rhombohedral RuMnNiLiO$_{6}$ (R3, #146) by r2SCAN+U -> bulk modulus K 148 GPa
tetragonal Ga$_{4}$PdMn (I4/mmm, #139), (101) slab by DFT-r2SCAN -> surface energy per unit area 1.0 J m⁻²